Task: estimate the optB88-vdW//rev-vdW-DF2 result for the elementary step CH₃C(O)₂CHC(CH)O* + * → CH₃C(O)₂CHC(C)O* + H* on Mo(110) (remark: not checked against measurements).
Answer: reaction energy E_rxn, non-interacting separate adsorbates -0.30 eV

Task: estimate the HSE06+D3(BJ)//r²SCAN+rVV10 result for a 4-atom Bi cluster on Si(111), with one H on each top Si atom (lowest form found, unreacted with the surface) (remark: the same calculation in r2SCAN+rVV10 missed its lab check; rests on an intact structure that is metastable against reacting with the surface).
Answer: average adatom–adatom binding energy per atom of the cluster, isolated-adatom reference (positive = attractive) 1.93 eV

Q: What does rev-vdW-DF2 give for an ordered monolayer of the amine C18H39N (R-NH2 → RNH2*, R = octadecyl) on bare (111) surface of Cu₂O (grafting density 3.23 molecules/nm², 1 per simulation cell) (remark: this kind of calculation missed its lab check; such tilts were far too large; a non-stoichiometric surface may be more stable; includes a rearrangement of the surface)?
A: The polar angle of the tail axis measured from the substrate normal is 53 °.

Task: estimate the rev-vdW-DF2//r²SCAN+rVV10 result for the reaction GeH4(g) + Cl* → H* + GeH3Cl(g) (exchange with a surface group; the two bonds swap partners) at a surface Si atom on Cl-covered Si₀.₇₅Ge₀.₂₅(001)-(2×1) under −1.0% epitaxial strain, commensurate with Si (surface cell area 2.36 nm²) (remark: not checked against measurements; one random arrangement of the alloy).
Answer: adsorption energy before reaction (negative if bound) -0.11 eV, energy of reaction between isolated reactants and isolated products 0.24 eV, energy of the adsorbed products relative to the separated reactants, before desorption 0.23 eV and E_des of the gaseous product 0.01 eV

Q: What does HSE06 hybrid DFT give for iridium at an interstitial site (Irᵢ) in low quartz (SiO₂) (charge +1, spin 1, about C2 symmetry, nucleus: O with 2 Si at 1.62 to 1.64 Å, 2.58 Å from the atom with the most spin, mean of 2 alike)?
A: The ¹⁷O isotropic hyperfine coupling constant is -28.3 MHz, the oxygen-17 anisotropic hyperfine constant b, defined by A∥ = a + 2b is -3.66 MHz, the ¹⁷O nuclear quadrupole coupling e²Qq/h is -5.37 MHz, the asymmetry of the EFG tensor is 0.54, the atomic spin population (Voronoi partitioning) is 0.057 electrons and the s-projected spin magnetization within the atom's PAW sphere is 0.006 electrons.

Task: estimate the RPBE//r²SCAN+rVV10 result for the reaction Ti(NMe2)4 → C8H23N4Ti* + H* (by C-H scission; Ti(NMe2)4 = tetrakis(dimethylamido)titanium) on bare copper(111) (0.88 nm² surface unit cell) (remark: r2SCAN+rVV10 missed its lab check on barriers; crowded by its periodic images).
Answer: transition-state energy relative to the adsorbed state 0.86 eV and transition-state energy relative to the separated reactants 2.65 eV

Q: What does r²SCAN+rVV10 give for SiMe3(OMe) adsorbed on bare α-Al2O3(0001) (adsorbed without dissociation, 0.73/nm²) (remark: at best metastable, as a reacted form is lower in r2SCAN+rVV10)?
A: The shortest O_ads–Al_surf bond distance is 1.88 angstrom, the largest adsorption-induced change in Si-O bond length is 0.078 angstrom, the largest adsorption-induced change in C-O bond length is 0.048 angstrom and the largest adsorption-induced change in Si-C bond length is -0.020 angstrom.

Q: What does LC-ωPBE-D3(BJ)/SMD//B3LYP-D4 give for Si-Si bond oxidation by H₂SO₅ in water (silicon cluster model Si(SiH₃)F₂-SiH₃) (3 extra explicit H2O, preassociated etchant at 1 mol/L, multistep oxidation) (remark: this method missed its lab check; in ωB97M-V/SMD it lies below a neighboring minimum, so is no barrier from that side)?
A: The Gibbs energy of activation for TS1 measured from the separated reactants (Si-O formation and H transfer, 25 °C) is 54.8 kJ/mol.